DFT-LDA gives TiS2 (space group P42/mnm) a D(E) averaged from about 0.2 eV below to about 0.2 eV above EF of 0.145 states/eV per atom. TPSS gives Bi2AsSeCl (space group I-4m2) (under an applied pressure of 0.5 GPa) a D(E) averaged from about 0.2 eV below to about 0.2 eV above EF of 0.096 states/eV per atom. DFT (r2SCAN) gives HfZrVN2 (space group Cm) a D(E) averaged from about 0.2 eV below to about 0.2 eV above EF of 0.390 states/eV per atom. r2SCAN+D4 predicts that CdGa2SiO6 (space group P-6m2) has a D(E) averaged from about 0.2 eV below to about 0.2 eV above EF of 0.060 states/eV per atom.